Calculated properties

r²SCAN predicts that Y2ScFe6Os3B6 (R-3m) has a magnetic moment increase Δμ/μ under 1% tensile volumetric strain of 1.18 %.
r2SCAN+U predicts that CuRu3O8 (Cmmm) has a magnetic moment increase Δμ/μ under 1% tensile volumetric strain of 2.05 %.